Calculated properties

HSE06 hybrid DFT predicts that Hf on Ge's site next to Si on Ge's site in α-quartz GeO2 (P3121) (charge +1, spin 1/2, about C1 symmetry, nucleus: Hf with 4 O at 1.90 to 2.10 Å, part of the defect, 2.1 Å from the atom with the most spin) (remark: HSE06, which gave the structure, may spread the hole too far; the isotropic part lacks core polarization) has a smallest-magnitude principal value of the ¹⁷⁷Hf hyperfine tensor of -21.6 MHz, an intermediate-magnitude principal value of the ¹⁷⁷Hf hyperfine tensor of -24.5 MHz and a ¹⁷⁷Hf principal hyperfine coupling constant (largest in magnitude) of -26.9 MHz.

HSE06 hybrid DFT predicts that the Y(Hf)–Zr(Hf) center in baddeleyite-type HfO2 (charge 0, spin 1/2, about C1 symmetry, nucleus: Hf with 7 O at 2.05 to 2.18 Å, 2.16 Å from the atom with the most spin) (remark: the isotropic part lacks core polarization) has a smallest-magnitude principal value of the ¹⁷⁷Hf hyperfine tensor of -16.0 MHz, an intermediate-magnitude principal value of the ¹⁷⁷Hf hyperfine tensor of -17.3 MHz and a ¹⁷⁷Hf principal hyperfine coupling constant (largest in magnitude) of -18.7 MHz.